monoclinic HfO2 in P21/c, N on O's site next to N on O's site, on the O site with 4 Hf neighbours at a mean 2.20 Å and the O site with 4 Hf neighbours at a mean 2.20 Å, net spin 0 μB at charge 0 and 1 μB at charge -1, in a metastable form at charge 0; HSE (remark: one charge is never the lowest (negative U); a lower electronic state was found; the carrier changes its orbital on the way; such barriers missed their lab check, and real ones can be far lower); Eb (Marcus), electron capture, q = 0 0.01 eV
hexagonal La2O3 in P-3m1, C on La's site, net spin 1 μB at charge 0 and 0 μB at charge -1, in a metastable form at charge 0; DD-r2SCAN (remark: it has rearranged away from the named sites; one charge is never the lowest (negative U); one vibration describes it poorly; the host also self-traps holes; such barriers missed their lab check, and real ones can be far lower); Marcus hole-capture barrier, q = -1 0.17 eV
monoclinic ZrO2 in P21/c, Ir on Zr's site, net spin 1 μB at charge 0 and 0 μB at charge -1; r²SCAN (remark: the host also self-traps holes; such barriers missed their lab check, and real ones can be far lower); Marcus hole-capture barrier, q = -1 0.52 eV
α-Al2O3 in R-3c, Ni(i), net spin 1 μB at charge +3 and 2 μB at charge +2; r²SCAN (remark: from an extrapolated curve; such barriers missed their lab check, and real ones can be far lower); Marcus hole-capture barrier, q = +2 0.22 eV